Crystal & Case & Theory & Remark & Electron affinity χ [eV] \\
\hline
WMoSe$_{3}$Te & atomically thin sheet, uniaxial Δa/a$_{0}$ = -0.75%, with a the shortest lattice vector & PBEsol & doubtful & 3.97 \\
CuCl & atomically thin sheet & HSE06 & - & 3.43 \\